First-principles data

Calculations on lacunar spinel GaMo4Se8 with DFT (r2SCAN) yield a density of states within about 0.4 eV of the Fermi level of 0.463 states/eV per atom, a spin polarisation near the Fermi level of -29.94 % and a largest spin moment on one atom of 0.212 μB.